ScTiIr, (001) film, about 8 Å thick (on the ordered crystal's own axes), with Zr for the outermost Sc
functional: PBEsol
avg. NN distance r$_{NN}$: 2.528 Å
z$_{max}$ − z$_{min}$ of the atomic positions: 6.487 Å
nearest-neighbour distance from a substitution site to the rest of the slab: 2.612 Å